Computed values

[DD-RSH-CAM] rhombohedral lanthanum aluminium oxide in #167, interstitial gold (Au(i)): shortest Au–O bond length, q = +3 = 1.94 Å, shortest Au–O bond length, q = +2 = 2.06 Å, shortest Au–O bond length, q = +1 = 2.00 Å
[HSE06] zirconium(IV) silicate (ZrSiO4) in #141, gold substituting for zirconium (Au(Zr)): shortest Au–O bond length, q = -3 = 2.30 Å, magnitude of the Au displacement from its lattice site for defect charge -3 = 0.00 Å